Al₅La₉S₂₁ in R3 was studied in TASK, where its computed electronic band gap equals 3.64 eV.

Be3PdTe4 in P-4m2 was studied in r2SCAN+rVV10, where its E_f equals -0.40 eV atom⁻¹.

TiLaO₂N in I2₁2₁2₁ was studied in r2SCAN, where its optical dielectric constant equals 7.71, its min. optical phonon freq. (Γ point) equals -64 cm⁻¹ and its highest Γ-point phonon frequency including LO–TO splitting equals 888 cm⁻¹.

Ge2Si in P43212 was studied in HSEsol, where its mean atomic volume equals 19.3 Å³/atom.

2H-ScCuO₂ was studied in r2SCAN+rVV10, where its magnetization M equals 0.00 μ_B/atom.

Within Meep, on r2SCAN with the gap of HSE06, Ga₂Ni₄Hf₄SbAs in C2 is found to have a wire-grid polarisation extinction ratio for 365 nm light of 66.4 dB and a WGP transmission T (λ = 365 nm) of 58 %.

Within HSE06+D3, NaGaSn3 in Pnma is found to have an E_f of -0.15 eV atom⁻¹.

Within r2SCAN, the (211) face of Pd₄YCa₃ in Im3̄m is found to have an E_surf of 0.91 J/m^2.

Within r2SCAN, ordered SnTe₀.₂S₀.₈ in Cmc2₁ is found to have a modulus of elasticity in shear of 15 GPa and a tensile modulus of 36 GPa.

Ta₈Li₇NaCs₁₆O₃₂ in P1 was studied in r2SCANh, where its computed smallest direct gap equals 5.78 eV, its mass density equals 5.48 g/cc and its decomposition energy (negative if stable) equals 37 meV/atom.

Within r2SCAN, Cu₂BaSe₂ in I4/mmm is found to have a mass density of 6.53 g/cc, a decomposition energy (negative if stable) of 28 meV/atom and a cohesive energy Ec of 4.00 eV atom⁻¹.

Within r2SCAN, TaHfCN in P4/mmm is found to have a mean atomic volume of 11.4 Å³/atom.

Within HSE06, HfHg₃Te₂Br₆ in P3̄m1 is found to have a computed electronic band gap of 3.34 eV.

Mo2Si2O7 in P-31m was studied in r2SCAN+U, where its B0 equals 151 GPa.

Gd₂PbS₄ in I4̄2d (wavelength: 193) was studied in HSE06 with independent particles, at long wavelengths, where its static refractive index (HSE06, independent-particle approximation) equals 2.83 and its static birefringence Δn (HSE06, IPA) equals 0.055.

B2CS in I-42d was studied in r2SCAN, where its mass density equals 3.09 g/cc, its decomposition energy (negative if stable) equals 78 meV/atom and its cohesive energy Ec equals 5.94 eV atom⁻¹.

Within r2SCAN, M'-fergusonite TaErO₄ (temperature: 300) is found to have a LTC in the direction of easiest heat flow at 300 K from the phonon Boltzmann equation at the r2SCAN level of 8.34 W/mK, a κL (avg., isotopically pure, 300 K, r2SCAN-BTE) of 6.53 W/mK, a four-phonon (4ph) share of scattering among the phonons responsible for heat transport at 300 K from the Peierls–Boltzmann equation in r2SCAN of 4.7 %, a mean free path above which phonons carry half of the heat at 300 K (Boltzmann transport, r²SCAN) of 24.7 nm, a κph,a (300 K, r2SCAN BTE) of 7.51 W/mK and a lattice thermal cond. κ_latt ∥ b (T = 300 K, r2SCAN, Boltzmann eq.) of 4.45 W/mK.

Within r2SCAN+U, Ca3VO4 in Pm-3m is found to have a modulus of elasticity in shear of 89 GPa and a tensile modulus of 216 GPa.

Ni2Al2GeSi in Pnma (compare: mixture) was studied in LDA, where its computed LDA band gap equals 0.00 eV.

Within r2SCAN, Ga2SiS in R3m is found to have an E_f of -0.24 eV atom⁻¹.

Within r2SCAN+rVV10, Sn3Ta2O6 in P63/mcm is found to have an E_f of -2.11 eV atom⁻¹.

Within HSE06, TaZr₃O₃NS₄ in C2/m is found to have a computed electronic band gap of 1.58 eV.

Within r2SCAN with independent particles and HSE06's gap, where absorption reaches 1 per μm, Li₆BP₃O₈ in Imm2 is found to have an E(α = 1 μm⁻¹) of 1.25 eV.

Os₃Tc₂C in P3̄m1 was studied in r2SCAN, where its magnetization M equals 0.00 μ_B/atom.